Simulation summary

| Compound | System | Theory | Remark | In 3d BE shift vs. mean In BE of the defect-free film [eV] |
|---|---|---|---|---|
| amorphous InGaZnO4 | In atom (with a share of the trapped electrons; neighbours O at 2.18, 2.19, 2.33, 2.35 and 2.49 Å; nearest metal In at 2.94 Å; 5.32 Å from the defect) at interstitial H (charge -1; as a hydroxyl; nearest metals Zn at 2.3 Å, Ga at 2.4 Å, Zn at 2.6 Å, Ga at 2.7 Å and Zn at 2.7 Å) | LAK ΔSCF on r²SCAN geometries | not checked against measurements; a learned potential made the glass; the structure isn't a minimum in HSE06; it may ionize in a larger cell; metals trap two of the electrons, and in HSE06 such forms are almost never as stable as charge +1; includes a lasting rearrangement of the glass; without the cell's charged background, about 0.2 eV higher per unit of positive charge | -0.50 |